{"compound": "NaHClBr", "space_group": "Cm", "system": "+1.5% biaxial strain in the (100) plane", "method": "DFT-PBEsol", "V/N [Å3/atom]": 26}
{"compound": "MgLaNiSi2", "space_group": "#119", "system": "with the lattice vectors of MgLaPdSi2", "method": "DFT (r2SCAN)", "N(E) within ~0.2 eV of EF [states/eV per atom]": 0.303, "c-axis unscreened plasma energy [eV]": 3.168, "orientation-averaged ρλ product [10⁻¹⁶ Ω m²]": 21.96, "bulk resistivity × MFP, basal plane [10⁻¹⁶ Ω m²]": 20.91, "ρ0λ along c [10⁻¹⁶ Ω m²]": 24.41}
{"compound": "CoPt5Fe2", "space_group": "I4/mmm", "method": "HSEsol", "calculated electronic band gap [eV]": 0.0}
{"compound": "CsCl-type cobalt monosilicide", "space_group": "#221", "system": "+2.25% shear, axes [001] and [110]", "method": "r2SCAN+rVV10", "N(E) within ~0.2 eV of EF [states/eV per atom]": 0.519, "⟨vF⟩ [10⁵ m/s]": 2.546, "spin polarization near the Fermi level [%]": -66.63, "largest atomic spin magnetic moment [Bohr magnetons]": 0.949, "E_strain [meV per atom]": 1.641, "shear stress component [GPa]": 2.267}